At the rev-vdW-DF2//r2SCAN+rVV10 level, the reaction Ru(PhEt)(Et-chd) → Ru(PhEt)* + Et-chd (with further changes of bonds; Ru(PhEt)(Et-chd) = (1-ethyl-1,4-cyclohexadiene)(ethylbenzene)ruthenium) on amorphous SiO2 with 4.1 OH per nm² (1.45 nm² cell) (remark: not checked against measurements; one patch of a glass that a learned potential made; other bonds change too; the slab has a lower form) shows a net reaction energy with reactants and products at infinite separation of 0.88 eV.

At the transition-state theory on rev-vdW-DF2//r2SCAN+rVV10 level, the reaction [C2H4S2]H* + Ru(EtCp)2 → [C2H4S2]Ru(EtCp)* + EtCpH (Ru(EtCp)2 = bis(ethylcyclopentadienyl)ruthenium) at a full inhibitor layer of 1,2-ethanedithiol (bound by ethanedithiol → C2H5S2* + ½ H2; 3.2 per nm²) on pristine Ru(0001) (supercell area 1.57 nm², p_gas = 10 Pa) (remark: not checked against measurements; other bonds change too; with estimated vibrations) shows a common logarithm of the net per-site reaction rate in s⁻¹ at 150 °C, competition from other reactions ignored of -14.9, a common logarithm of the net per-site reaction rate in s⁻¹ at 250 °C, competition from other reactions ignored of -12.4 and a common logarithm of the net per-site reaction rate in s⁻¹ at 350 °C, competition from other reactions ignored of -10.6.

According to r²SCAN, the Σ5(310)[001] symmetric tilt GB in fcc Ag has a nearest-neighbor Ag-Ag distance (shortest) of 2.65 Å.

According to PBEsol, wurtzite ZnO ((0001) film at +2% biaxial strain, uniform polarization reversal through the layered hexagonal structure) (remark: the same calculation in r2SCAN+rVV10 missed its lab check; real films switch at far lower fields) has an Ec,int from the path's maximum slope, forward direction of 19.2 MV/cm and a backward-switching intrinsic Ec, from the steepest gradient of the energy–polarization path of 19.1 MV/cm.

According to r²SCAN, an O atom (bonded to 1 In, 1 Ga and 2 Zn; to 1 In, 1 Ga and 1 Zn without the defect; 3.75 Å from the defect) at interstitial H (charge +1; as a hydroxyl; nearest metals Zn at 2.2 Å, Zn at 2.4 Å, In at 2.5 Å, Ga at 2.7 Å and Ga at 2.8 Å) in non-crystalline InGaZnO₄ (remark: not checked against measurements; a learned potential made the glass; without the cell's charged background, about 0.2 eV higher per unit of positive charge; with the core hole its sign may differ) has an initial-state oxygen 1s core-electron binding energy minus its mean value in the film without defects of 0.55 eV and an O 1s binding energy shift in the initial-state approximation, relative to the same atom without the defect of 0.27 eV.

At the HSE06-D3(BJ)//r2SCAN+rVV10 level, the reaction N-H* + Hf(NMe2)4 → N-Hf(NMe2)3* + HNMe2 (Hf(NMe2)4 = tetrakis(dimethylamido)hafnium) at a full inhibitor layer of butanoic acid (bound by nPrCOOH + NH2* → C4H7O2* + NH3; 4.3 per nm²), less one molecule per cell, on amorphous Si₃N₄, surface groups: 4.3 NH₂/nm² + 4.3 NH/nm² (1.16 nm² periodic slab model) (remark: not checked against measurements; its edge-sharing tetrahedra may be unusually reactive; one patch of a glass that a learned potential made; the slab has a lower form) shows an adsorbed-product state energy with respect to the isolated reactants of 1.31 eV.

According to RPBE//rev-vdW-DF2, BH₂ adsorbed on the W(110) surface (remark: the same calculation in rev-vdW-DF2 missed its lab check) has a ΔEf [BH₃(g)/H₂(g) reference] of -2.27 eV.

At the r2SCAN ΔSCF level, N on C's site next to interstitial O in 4H-SiC (P63mc) (4H polytype, charge +1, on the C site with 4 Si at 1.88 to 1.90 Å, atom: N with 4 Si at 1.82 to 2.03 Å and 1 O at 2.25 Å, part of the defect) (remark: such values missed their lab check) shows a ΔEB(N 1s) relative to N_C (q = +1) of -0.33 eV, an initial-state contribution to the N 1s core-level shift relative to substitutional N on the C site in charge state +1 of -0.43 eV and a final-state contribution to the N 1s core-level shift relative to N on the C site in charge state +1 of 0.10 eV.